DFT results

Within DFT-r2SCAN, CdMnSeTe (Cm) is found to have a mean atomic volume of 30.1 A^3/atom.
Within DFT-PBEsol, Mg3ZrHf2O9 (P4/mmm) is found to have a density of 5.516 g/cc, a nearest-neighbor distance averaged over all atoms of 2.192 Å, a lattice parameter along the a axis of 4.056 Å, a length of lattice vector c of 12.17 Å and a mean distance d_avg of the 12 nearest atoms from the Mg site of 2.868 Å.
V2TaTiC4 (P2/c) (+0.75% biaxial strain parallel to (100)) was studied in DFT-PBE, where its longest center-to-vertex distance in the V coordination polyhedron equals 2.156 Å and its (100) out-of-plane strain equals -0.453 %.
Within DFT-r2SCAN, Co2AgAu (P-6m2) (+1.5% [1-100] uniaxial strain) is found to have a total magnetic moment per atom of 0.95 Bohr magnetons per atom.
Ir6Pt (R-3m) (-0.5% [0001] uniaxial strain) was studied in DFT-PBE, where its mean atomic volume equals 14.6 A^3/atom.
Within SevenNet-l3i5+D3(BJ) (machine-learned potential), lithium metaarsenite (R-3m) (remark: without LO-TO splitting) is found to have a top zone-centre optical mode of 559 cm-1.
Within PET-OMat-S (machine-learned potential), Chevrel phase Mo6CaS8 is found to have a formation energy from the elements of -0.91 eV per atom.
CdHg3S2Se2 (P3m1) was studied in DFT-PBEsol, where its formation energy from the elements equals -0.27 eV per atom.